Crystal, Space group, System, Theory, ML-potential diffusion barrier for interstitial copper along the most favourable path [eV]
barium metavanadate, C222, "ion: Cu, by: interstitial, directions: 1", a learned potential (on structures that it relaxed and DFT didn't), 0.263